[GGA-PBEsol] Li2RuSnO6(100) surface (Pnn2), 9.8 Å thick layer: DOS near EF (about ±0.2 eV) = 0.289 states/eV per atom, spin polarization near the Fermi level = 92.68 %, max. atomic spin moment ms = 1.280 μB
[HISS] MgCuAgZn6 (Cm): DOS near EF (about ±0.4 eV) = 0.210 states/eV per atom
[r²SCAN+D3(BJ)-ATM] Zr3AlC2 MAX phase (P63/mmc), Ga-on-Al substitution (Ga_Al), substitution level 1/6: energy of substitution = -0.34 eV
[GGA-PBEsol] CaCu2Zn2(100) surface (I4/mmm), 6.2 Å thick layer: E_vac − EF = 3.71 eV
[rev-vdW-DF2] NbS2H (R3m), sheet, number of layers: 1: formation energy = -0.94 eV per atom
[GGA-PBEsol] WB (C2/c), In substituting for W, 1 in 14: energy of substitution = 3.97 eV
[r²SCAN+rVV10] ilmenite NiTiO3, Mg-on-Ni substitution (Mg_Ni), substitution level 1/8 (remark: not the ground state): total magnetic moment per cell = 14 μB, max. atomic spin moment ms = 1.660 μB
[GGA-PBEsol] Zr3GeO8 (I-42m), Mg-on-Ge substitution (Mg_Ge), substitution level 1/4 (remark: doubtful: the moment doesn't fit the electron count, so bands are partly filled on this k-mesh): total magnetic moment per cell = 1.871 μB, max. atomic spin moment ms = 0.091 μB
[M06-SX] Pb7HgTe8 (Pmmm), Se-on-Te substitution (Se_Te) (site 1 of 5), substitution level 1/16: calculated widest DOS gap near the Fermi level EF = 0.588 eV, calculated highest occupied to lowest unoccupied eigenvalue gap = 0.588 eV
[GGA-PBEsol] TiIr2RhAl4 (R-3m), (11-20) surface, 8.5 Å film (remark: not the ground state): net magnetic moment μ = 0.00 Bohr magnetons per atom
[GGA-PBEsol] MgAgCl3 (P-31m): V/N = 22.4 Å3/atom
[LDA] MnAl (Pm-3m), Re substituting for Mn, 1 in 16: DOS near EF (about ±0.4 eV) = 0.988 states/eV per atom, spin polarization near the Fermi level = -69.71 %, total magnetic moment per cell = 27.72 μB, max. atomic spin moment ms = 1.962 μB
[GGA-PBEsol] BaSr2CaSb2O(100) surface (I4mm), 7.4 Å thick layer: E_vac − EF = 3.05 eV
[GGA-PBEsol] Fr2AgSbCl6 (Fm-3m), neutral interstitial H atom (H_i), 30-site supercell: total magnetic moment per cell = 1 μB
[MVS] InAl4As3Sb2 (C2), (100) surface, 9.4 Å film: conduction band minimum below the vacuum level = 4.37 eV
[r²SCAN] WPt9In2 (P4/mmm), neutral vacancy on the In sublattice (V_In), 24-site supercell: mean outward relaxation of the nearest neighbours around the defect = -0.053 angstrom, greatest distance moved by any host atom = 0.122 angstrom
[r²SCAN] YZnGa3 (I4mm), (100) surface, 8.3 Å film: E_vac − EF = 4.25 eV
[r²SCAN] Ti2Au (I4/mmm): V/N = 17.0 Å3/atom
[optB88-vdW] Y2PtCu4Ga3 (P-4m2), neutral Pt-on-Ga antisite defect (Pt_Ga) (5-fold site), 30-site supercell: DOS near EF (about ±0.4 eV) = 0.515 states/eV per atom
[r²SCAN] HfNiGe(10-10) surface (P63mc), 10.5 Å thick layer: E_vac − EF = 4.92 eV
[r²SCAN+D3(BJ)] Ta2Pt2Se5Te3 (P3m1), neutral interstitial Li atom (Li_i), 36-atom supercell, elemental reference states: formation enthalpy = -1.34 eV
[r²SCAN] CsPS3 (Immm), neutral S vacancy (4-fold site), 40-atom cell, from the pure elements: formation enthalpy = 1.00 eV
[r²SCAN] CrIr(11-20) surface (P-6m2), 4.0 Å thick layer (remark: doubtful): spin polarization near the Fermi level = 73.47 %
[r²SCAN+D3(BJ)-ATM] Ti4AlSiN2 (P-6m2), neutral vacancy on the Al sublattice (V_Al), 32-site supercell: DOS near EF (about ±0.4 eV) = 0.525 states/eV per atom
[HSE06+D3(BJ)] HfZr4SSe9 (Cm): calculated energy gap = 1.01 eV
[GGA-PBEsol] SrGa4O7 (Pmn21), neutral Sr self-interstitial (Sr_i), 48-site supercell: calculated widest DOS gap near the Fermi level EF = 1.834 eV, calculated highest occupied to lowest unoccupied eigenvalue gap = 1.834 eV
[LDA] BaYB12 (P4/mmm): DOS near EF (about ±0.4 eV) = 0.071 states/eV per atom
[optB86b-vdW] Hf2ZrSiC4 (P3m1), In-on-Si substitution (In_Si), substitution level 1/4 (remark: doubtful: it includes the strain energy of another functional's geometry): energy of substitution = 1.57 eV
[HSE] Cd2In2O5 (R3m), (11-20) surface, 3.5 Å film: average nearest-neighbor distance = 2.078 angstrom, extent of the slab's atomic coordinates along the surface normal = 2.284 angstrom, smallest interatomic separation = 2.051 angstrom
[SevenNet-l3i5+D3(BJ) (machine-learned potential)] Li2BaSiTe4 (I-42m), neutral Si-on-Li antisite, 32-atom cell, from the pure elements: formation enthalpy = 2.86 eV
[r²SCAN] Cu2Al2SeTe3 (Cm): average distance from Al to its 4 nearest neighbors = 2.593 angstrom
[r²SCAN] TaVB4 (P6/mmm), (11-20) surface, 7.6 Å film: DOS near EF (about ±0.2 eV) = 0.280 states/eV per atom